DFT results

rock-salt NaCl [Fm-3m] by GGA-PBEsol -> mean κ_lat (T = 300 K) 5.218 W/(m·K), average lattice thermal conductivity of the isotopically pure crystal at room temperature 5.313 W/(m·K) [experimental value: thermal conductivity 6.49 W/(m K) (cubic, single crystal, 298 K)]
Al3P2Sb [I-4m2] by PET-OMat-S+D3(BJ) (machine-learned potential) -> mean κ_lat (T = 300 K) 24.96 W/(m·K), phonon thermal conductivity perpendicular to the c-axis at room temperature 29.67 W/(m·K), lattice contribution to the c-axis thermal conductivity at room temperature 15.53 W/(m·K), average lattice thermal conductivity of the isotopically pure crystal at room temperature 25.22 W/(m·K)
rock-salt barium monoselenide [Fm-3m], at 2 GPa by PET-OMAD-S (machine-learned potential) -> mean κ_lat (T = 300 K) 8.505 W/(m·K), average lattice thermal conductivity of the isotopically pure crystal at room temperature 8.649 W/(m·K)
rhombohedral ordered Sc0.5Al0.5N [R-3m], biaxially strained by -0.8% in the (0001) plane by PET-OMAD-S+D3(BJ) (machine-learned potential) -> mean κ_lat (T = 300 K) 31.69 W/(m·K), phonon thermal conductivity perpendicular to the c-axis at room temperature 32.74 W/(m·K), lattice contribution to the c-axis thermal conductivity at room temperature 29.59 W/(m·K), average lattice thermal conductivity of the isotopically pure crystal at room temperature 31.70 W/(m·K)